First-principles data

| Crystal | Symmetry | Functional | Remark | Polycrystalline Young's modulus (Hill) [GPa] |
|---|---|---|---|---|
| In2AsP | P-4m2 | r2SCAN meta-GGA | doubtful | 81.07 |